Relaxed structures from a DFT study of As on Si's site at the perfect screw dislocation in Si (Fd-3m)

They can include metastable forms and reference structures, such as a clean host or a free molecule. Learned potentials proposed many of the starting structures, and made any amorphous part.

The defect in the dipole's cell (AsSi575, net moment 1 μB), relaxed in r2SCAN:
576
Lattice="20.3435 -18.8596 1.9249 19.8426 18.8596 -1.9245 0 0 15.3992" pbc="T T T"
Si 28.891 9.814 -0.959
Si 13.283 8.966 -0.688
Si 26.656 9.075 -0.736
Si 13.278 6.61 -0.625
Si 15.503 9.774 -0.552
Si 24.412 13.01 -0.575
Si 17.76 5.88 -0.463
Si 24.43 5.948 -0.542
Si 19.977 6.689 -0.455
Si 19.97 9.044 -0.495
Si 22.192 9.849 -0.538
Si 15.503 12.131 -0.518
Si 22.188 12.206 -0.485
Si 17.721 12.935 -0.444
Si 17.788 3.526 -0.323
Si 17.7 15.289 -0.313
Si 19.911 16.106 -0.291
Si 15.736 0.365 -0.027
Si 39.06 0.387 0.009
Si 19.85 18.457 -0.045
Si 13.572 -0.454 0.051
Si 5.597 0.44 0.081
Si 28.798 0.545 0.287
Si 24.648 -3.51 0.398
Si 13.507 -2.812 0.362
Si 5.487 2.785 0.36
Si 34.527 3.472 0.384
Si 32.308 2.649 0.505
Si 11.322 -3.702 0.644
Si 26.866 -2.702 0.571
Si 7.718 3.507 0.61
Si 11.308 -6.021 0.718
Si 7.711 5.881 0.707
Si 29.145 -6.674 0.849
Si 30.014 6.666 0.839
Si 29.145 -9.038 0.924
Si 30.02 9.027 0.918
Si 9.056 -6.686 1.043
Si 9.926 9.014 0.976
Si 9.926 6.65 1.053
Si 31.36 -5.904 1.189
Si 27.763 3.681 1.238
Si 27.757 6.005 1.167
Si 12.161 9.759 1.194
Si 25.545 9.85 1.237
Si 31.354 -3.529 1.283
Si 14.407 5.846 1.347
Si 25.545 12.215 1.3
Si 6.764 -2.665 1.379
Si 12.204 2.677 1.351
Si 16.629 6.648 1.438
Si 23.316 6.714 1.399
Si 16.624 9.004 1.39
Si 23.315 9.071 1.37
Si 18.844 9.809 1.431
Si 14.38 12.913 1.395
Si 4.545 -3.487 1.501
Si 33.584 -2.803 1.532
Si 25.545 2.884 1.505
Si 14.424 3.488 1.493
Si 21.098 5.911 1.478
Si 18.837 12.164 1.475
Si 21.055 12.97 1.464
Si 10.288 -0.55 1.604
Si 18.909 2.74 1.635
Si 21.118 3.556 1.61
Si 21.028 15.323 1.605
Si 33.47 -0.459 1.809
Si 23.287 -0.401 1.914
Si 2.197 0.416 1.907
Si 12.407 0.354 1.885
Si 18.988 0.39 1.905
Si 35.696 0.36 1.909
As 25.496 0.465 1.85
Si 16.782 -0.431 1.956
Si 6.677 -0.34 2.029
Si 19.157 -16.121 2.179
Si 21.369 -15.306 2.202
Si 21.284 -3.535 2.215
Si 16.835 -2.783 2.189
Si 21.348 -12.951 2.333
Si 19.093 -6.697 2.342
Si 14.623 -3.59 2.292
Si 23.507 -2.736 2.268
Si 35.655 2.704 2.261
Si 4.361 3.573 2.286
Si 16.882 -12.219 2.371
Si 23.567 -12.15 2.411
Si 16.877 -9.86 2.423
Si 23.567 -9.792 2.445
Si 19.1 -9.055 2.383
Si 14.634 -5.945 2.421
Si 21.314 -5.892 2.356
Si 14.658 -13.025 2.46
Si 25.793 -6.634 2.523
Si 10.157 -2.774 2.512
Si 31.154 3.478 2.545
Si 12.413 -9.093 2.621
Si 25.787 -8.988 2.584
Si 12.418 -6.743 2.63
Si 28.046 -3.512 2.602
Si 28.03 -5.876 2.717
Si 8.814 2.867 2.657
Si 31.15 5.844 2.69
Si 28.816 0.556 2.804
Si 8.712 0.56 2.933
Si 28.893 9.827 2.898
Si 7.935 -5.867 3.034
Si 11.059 5.848 3.046
Si 32.509 -6.749 3.112
Si 28.905 2.862 3.086
Si 26.662 9.074 3.141
Si 7.948 -3.498 3.155
Si 30.251 -2.778 3.23
Si 11.062 3.482 3.184
Si 13.282 6.635 3.232
Si 26.66 6.716 3.154
Si 13.277 8.997 3.169
Si 24.436 5.939 3.318
Si 15.503 9.782 3.299
Si 22.189 9.841 3.31
Si 15.497 12.138 3.332
Si 24.409 12.999 3.264
Si 34.712 -3.591 3.449
Si 17.753 5.872 3.385
Si 19.972 6.681 3.394
Si 19.968 9.037 3.353
Si 22.186 12.198 3.362
Si 17.715 12.942 3.408
Si 3.395 -2.718 3.483
Si 15.562 2.699 3.474
Si 17.777 3.516 3.524
Si 24.439 3.583 3.461
Si 17.692 15.298 3.541
Si 36.924 -2.785 3.552
Si 22.231 2.774 3.556
Si 19.904 16.109 3.563
Si 3.242 -0.378 3.821
Si 26.82 -0.362 3.763
Si 36.873 -0.431 3.782
Si 15.608 0.357 3.831
Si 22.292 0.428 3.843
Si 39.08 0.385 3.834
Si 19.831 18.459 3.829
Si 13.383 -0.46 3.932
Si 20.102 -0.404 3.855
Si 5.407 0.436 3.9
Si 32.493 0.355 3.857
Si 22.494 -16.094 4.101
Si 18.03 -15.345 4.137
Si 17.955 -3.569 4.129
Si 20.168 -2.754 4.112
Si 30.376 -0.56 4.145
Si 13.493 -2.804 4.21
Si 5.473 2.794 4.211
Si 34.517 3.486 4.246
Si 18.007 -12.988 4.275
Si 24.688 -12.933 4.338
Si 20.228 -12.18 4.268
Si 20.222 -9.822 4.31
Si 15.757 -6.727 4.333
Si 22.443 -6.66 4.306
Si 17.976 -5.924 4.26
Si 24.647 -3.494 4.26
Si 13.538 -12.244 4.431
Si 15.758 -9.084 4.364
Si 22.446 -9.019 4.355
Si 24.667 -5.857 4.406
Si 26.873 -2.693 4.391
Si 32.294 2.681 4.385
Si 26.911 -12.154 4.511
Si 13.539 -9.89 4.499
Si 26.912 -9.799 4.526
Si 11.261 -3.527 4.459
Si 7.658 3.683 4.497
Si 11.267 -5.902 4.554
Si 7.671 6.002 4.573
Si 29.15 -6.694 4.706
Si 30.018 6.65 4.682
Si 29.142 -9.051 4.774
Si 9.93 9.021 4.83
Si 30.02 9.014 4.761
Si 9.051 -6.669 4.901
Si 9.923 6.664 4.9
Si 31.401 -6.026 5.024
Si 27.802 5.885 5.031
Si 31.413 -3.707 5.098
Si 27.808 3.51 5.128
Si 12.159 9.775 5.072
Si 25.53 9.872 5.086
Si 6.774 -2.697 5.2
Si 12.213 2.648 5.229
Si 14.407 5.833 5.194
Si 16.624 9.001 5.238
Si 23.311 9.068 5.219
Si 25.531 12.226 5.153
Si 4.551 -3.503 5.338
Si 14.432 3.47 5.346
Si 21.092 5.91 5.327
Si 16.629 6.643 5.288
Si 23.31 6.711 5.25
Si 18.846 9.808 5.279
Si 18.841 12.165 5.321
Si 14.382 12.913 5.255
Si 21.062 12.973 5.311
Si 33.597 -2.813 5.38
Si 25.577 2.79 5.376
Si 21.039 15.33 5.45
Si 8.692 0.53 5.454
Si 18.902 2.738 5.481
Si 21.111 3.556 5.462
Si 33.66 -0.454 5.69
Si 6.573 -0.373 5.733
Si 18.972 0.387 5.73
Si 25.676 0.448 5.664
Si 16.782 -0.434 5.757
Si 23.458 -0.38 5.763
Si 2.195 0.415 5.806
Si 35.826 0.361 5.766
Si 12.304 0.323 5.879
Si 19.165 -16.125 6.023
Si 21.377 -15.315 6.047
Si 16.829 -2.784 6.029
Si 14.618 -3.595 6.136
Si 21.293 -3.532 6.07
Si 23.509 -2.72 6.125
Si 35.674 2.702 6.102
Si 4.358 3.573 6.142
Si 21.354 -12.959 6.181
Si 16.882 -12.213 6.224
Si 19.1 -9.051 6.235
Si 19.095 -6.695 6.195
Si 21.316 -5.888 6.207
Si 14.66 -13.016 6.321
Si 23.573 -12.157 6.26
Si 16.878 -9.855 6.276
Si 23.567 -9.801 6.294
Si 14.633 -5.949 6.262
Si 12.408 -9.091 6.442
Si 25.794 -9.022 6.429
Si 12.409 -6.733 6.431
Si 25.789 -6.661 6.368
Si 28.015 -3.522 6.432
Si 8.823 2.753 6.364
Si 31.121 3.48 6.429
Si 10.166 -2.884 6.505
Si 31.135 5.85 6.55
Si 28.015 -5.884 6.563
Si 30.361 -0.582 6.666
Si 28.891 9.814 6.741
Si 10.27 -0.578 6.782
Si 7.918 -5.863 6.893
Si 30.261 -2.89 6.94
Si 11.042 5.844 6.89
Si 32.504 -6.73 7.011
Si 7.918 -3.498 7.034
Si 11.03 3.477 7.007
Si 26.651 6.725 6.955
Si 13.283 8.965 7.013
Si 26.656 9.074 6.964
Si 28.913 2.756 7.075
Si 13.278 6.61 7.076
Si 15.502 9.773 7.148
Si 24.412 13.009 7.124
Si 17.76 5.878 7.237
Si 24.435 5.93 7.162
Si 19.978 6.686 7.246
Si 19.971 9.042 7.205
Si 22.193 9.847 7.161
Si 15.503 12.131 7.182
Si 22.188 12.205 7.214
Si 34.709 -3.593 7.305
Si 3.414 -2.72 7.325
Si 15.579 2.706 7.332
Si 24.443 3.575 7.292
Si 17.721 12.935 7.256
Si 36.918 -2.783 7.412
Si 22.233 2.769 7.399
Si 17.788 3.524 7.378
Si 17.7 15.29 7.387
Si 19.911 16.106 7.408
Si 32.395 0.322 7.564
Si 22.285 0.417 7.637
Si 13.573 -0.454 7.75
Si 3.371 -0.376 7.679
Si 20.081 -0.404 7.686
Si 26.668 -0.378 7.706
Si 36.871 -0.433 7.681
Si 15.738 0.365 7.672
Si 39.06 0.387 7.708
Si 19.849 18.458 7.654
Si 5.597 0.44 7.781
Si 22.489 -16.092 7.961
Si 18.041 -15.339 7.981
Si 17.946 -3.565 7.976
Si 20.158 -2.753 7.956
Si 28.783 0.533 7.985
Si 18.013 -12.985 8.122
Si 20.232 -12.18 8.113
Si 17.968 -5.921 8.109
Si 24.648 -3.51 8.106
Si 13.508 -2.812 8.061
Si 5.487 2.785 8.059
Si 34.525 3.471 8.084
Si 24.69 -12.932 8.198
Si 20.224 -9.824 8.158
Si 15.752 -9.082 8.215
Si 22.445 -9.022 8.203
Si 15.748 -6.725 8.184
Si 22.44 -6.665 8.155
Si 32.306 2.648 8.206
Si 13.524 -12.231 8.285
Si 13.524 -9.866 8.347
Si 24.663 -5.867 8.25
Si 11.322 -3.702 8.344
Si 26.867 -2.701 8.253
Si 7.719 3.507 8.31
Si 26.906 -12.133 8.409
Si 26.91 -9.783 8.404
Si 11.308 -6.021 8.418
Si 7.711 5.881 8.407
Si 30.014 6.67 8.541
Si 29.146 -9.042 8.628
Si 29.147 -6.68 8.554
Si 30.022 9.029 8.618
Si 9.056 -6.687 8.742
Si 9.926 9.014 8.679
Si 9.926 6.65 8.755
Si 31.361 -5.906 8.89
Si 27.747 3.686 8.94
Si 27.762 6.005 8.867
Si 12.161 9.76 8.895
Si 25.545 9.851 8.936
Si 31.356 -3.532 8.985
Si 14.408 5.845 9.047
Si 25.545 12.215 8.999
Si 6.764 -2.665 9.079
Si 12.204 2.677 9.05
Si 16.629 6.647 9.137
Si 23.319 6.712 9.097
Si 16.624 9.004 9.089
Si 23.316 9.069 9.068
Si 18.844 9.809 9.129
Si 14.38 12.913 9.095
Si 4.545 -3.487 9.2
Si 33.585 -2.804 9.232
Si 25.562 2.798 9.22
Si 14.424 3.487 9.192
Si 21.1 5.908 9.177
Si 18.837 12.164 9.174
Si 21.055 12.97 9.162
Si 10.289 -0.55 9.304
Si 18.912 2.738 9.336
Si 21.122 3.552 9.311
Si 21.028 15.324 9.304
Si 33.476 -0.459 9.51
Si 25.498 0.441 9.538
Si 23.336 -0.382 9.616
Si 2.197 0.416 9.606
Si 12.408 0.353 9.585
Si 18.989 0.388 9.605
Si 35.699 0.36 9.609
Si 16.783 -0.431 9.655
Si 6.677 -0.34 9.728
Si 19.157 -16.121 9.878
Si 21.369 -15.306 9.901
Si 21.282 -3.541 9.914
Si 16.835 -2.784 9.889
Si 21.348 -12.951 10.033
Si 19.09 -6.701 10.041
Si 14.623 -3.589 9.992
Si 23.491 -2.723 9.962
Si 35.656 2.704 9.96
Si 4.361 3.574 9.986
Si 16.882 -12.22 10.071
Si 23.567 -12.149 10.11
Si 16.876 -9.862 10.123
Si 23.567 -9.791 10.144
Si 19.098 -9.057 10.082
Si 14.634 -5.944 10.121
Si 21.309 -5.895 10.054
Si 14.658 -13.025 10.16
Si 25.792 -6.631 10.221
Si 10.157 -2.774 10.212
Si 31.154 3.482 10.248
Si 12.415 -9.091 10.32
Si 25.787 -8.986 10.284
Si 12.419 -6.742 10.329
Si 28.041 -3.498 10.295
Si 28.028 -5.866 10.414
Si 8.814 2.866 10.357
Si 31.153 5.847 10.389
Si 28.799 0.561 10.508
Si 8.712 0.56 10.632
Si 28.893 9.829 10.597
Si 7.936 -5.867 10.734
Si 11.059 5.847 10.746
Si 32.509 -6.749 10.813
Si 28.906 2.867 10.777
Si 26.662 9.076 10.841
Si 7.948 -3.498 10.854
Si 30.249 -2.774 10.927
Si 11.062 3.481 10.884
Si 13.283 6.635 10.931
Si 26.659 6.719 10.85
Si 13.277 8.997 10.869
Si 24.435 5.94 11.019
Si 15.503 9.782 10.999
Si 22.189 9.843 11.007
Si 15.497 12.138 11.032
Si 24.409 12.999 10.963
Si 34.712 -3.592 11.15
Si 24.448 3.587 11.14
Si 17.754 5.872 11.085
Si 19.972 6.682 11.091
Si 19.968 9.038 11.052
Si 22.186 12.199 11.06
Si 17.716 12.942 11.107
Si 3.395 -2.718 11.182
Si 15.562 2.699 11.174
Si 17.777 3.516 11.222
Si 17.693 15.298 11.241
Si 36.924 -2.784 11.252
Si 22.241 2.772 11.255
Si 19.904 16.109 11.263
Si 26.766 -0.341 11.415
Si 3.242 -0.378 11.521
Si 36.874 -0.431 11.483
Si 15.61 0.357 11.531
Si 22.291 0.423 11.527
Si 39.081 0.385 11.534
Si 19.831 18.459 11.529
Si 13.384 -0.46 11.633
Si 20.103 -0.401 11.558
Si 5.407 0.436 11.6
Si 32.497 0.356 11.555
Si 22.495 -16.093 11.8
Si 18.031 -15.345 11.836
Si 17.955 -3.569 11.829
Si 20.166 -2.752 11.808
Si 30.378 -0.55 11.83
Si 24.64 -3.489 11.948
Si 13.494 -2.804 11.91
Si 5.473 2.794 11.911
Si 34.521 3.488 11.946
Si 18.007 -12.988 11.975
Si 24.688 -12.932 12.038
Si 20.228 -12.18 11.967
Si 20.222 -9.823 12.01
Si 15.757 -6.727 12.033
Si 22.44 -6.659 12.004
Si 17.976 -5.924 11.959
Si 13.54 -12.242 12.131
Si 15.759 -9.084 12.064
Si 22.445 -9.018 12.054
Si 24.663 -5.851 12.102
Si 26.858 -2.663 12.073
Si 32.299 2.681 12.082
Si 26.911 -12.152 12.21
Si 13.54 -9.889 12.199
Si 26.912 -9.797 12.225
Si 11.261 -3.526 12.159
Si 7.658 3.683 12.197
Si 11.268 -5.901 12.254
Si 7.671 6.002 12.272
Si 29.146 -6.682 12.405
Si 30.02 6.652 12.381
Si 29.139 -9.042 12.474
Si 9.93 9.024 12.527
Si 30.02 9.015 12.461
Si 9.052 -6.668 12.601
Si 9.923 6.666 12.598
Si 31.399 -6.022 12.723
Si 27.803 5.89 12.727
Si 31.411 -3.703 12.796
Si 27.809 3.516 12.82
Si 12.158 9.777 12.771
Si 25.53 9.873 12.785
Si 6.774 -2.697 12.899
Si 12.214 2.647 12.928
Si 14.407 5.833 12.894
Si 23.307 6.721 12.943
Si 16.625 9.002 12.937
Si 23.309 9.075 12.918
Si 25.532 12.227 12.853
Si 4.552 -3.503 13.038
Si 14.432 3.47 13.046
Si 21.091 5.915 13.025
Si 16.629 6.643 12.987
Si 18.847 9.808 12.977
Si 18.842 12.165 13.02
Si 14.381 12.914 12.954
Si 21.062 12.974 13.01
Si 33.596 -2.812 13.08
Si 25.575 2.799 13.063
Si 21.039 15.33 13.149
Si 8.692 0.53 13.154
Si 18.902 2.74 13.18
Si 21.11 3.561 13.152
Si 33.661 -0.453 13.389
Si 6.573 -0.373 13.433
Si 18.973 0.39 13.43
Si 25.675 0.459 13.355
Si 16.783 -0.433 13.46
Si 23.461 -0.376 13.453
Si 2.196 0.415 13.506
Si 35.827 0.362 13.467
Si 12.304 0.323 13.579
Si 19.165 -16.124 13.723
Si 21.377 -15.314 13.747
Si 16.829 -2.784 13.729
Si 14.619 -3.594 13.837
Si 21.293 -3.53 13.767
Si 23.509 -2.716 13.818
Si 35.676 2.702 13.802
Si 4.358 3.573 13.841
Si 21.354 -12.958 13.881
Si 16.884 -12.212 13.924
Si 19.101 -9.05 13.935
Si 19.096 -6.694 13.894
Si 21.316 -5.886 13.906
Si 14.662 -13.014 14.02
Si 23.573 -12.155 13.96
Si 16.879 -9.854 13.975
Si 23.567 -9.799 13.993
Si 14.634 -5.949 13.962
Si 12.408 -9.09 14.142
Si 25.794 -9.018 14.127
Si 12.41 -6.732 14.131
Si 25.788 -6.655 14.064
Si 28.006 -3.494 14.121
Si 8.822 2.753 14.063
Si 31.128 3.48 14.125
Si 10.166 -2.883 14.205
Si 31.136 5.85 14.247
Si 28.009 -5.864 14.26
Si 30.359 -0.582 14.35
Si 10.269 -0.578 14.482
Si 7.919 -5.863 14.593
Si 30.257 -2.886 14.638
Si 11.042 5.845 14.588
Si 32.503 -6.728 14.709
Si 7.918 -3.497 14.733
Si 11.03 3.477 14.706
Si 26.651 6.726 14.652
Si 28.918 2.76 14.764
Si 34.708 -3.592 15.004
Si 3.414 -2.72 15.024
Si 15.579 2.707 15.032
Si 24.428 3.595 14.962
Si 36.918 -2.783 15.112
Si 22.225 2.779 15.093
Si 32.39 0.323 15.261
Si 22.289 0.427 15.319
Si 3.372 -0.377 15.379
Si 20.083 -0.402 15.388
Si 26.693 -0.386 15.38
Si 36.87 -0.433 15.381
Si 22.489 -16.092 15.661
Si 18.042 -15.338 15.681
Si 17.947 -3.563 15.676
Si 20.161 -2.751 15.655
Si 18.014 -12.984 15.822
Si 20.232 -12.179 15.813
Si 17.969 -5.92 15.809
Si 24.69 -12.931 15.897
Si 20.225 -9.823 15.857
Si 15.753 -9.082 15.915
Si 22.446 -9.02 15.903
Si 15.749 -6.724 15.885
Si 22.441 -6.663 15.854
Si 13.526 -12.231 15.983
Si 13.525 -9.866 16.047
Si 24.665 -5.868 15.95
Si 26.906 -12.132 16.108
Si 26.91 -9.781 16.102
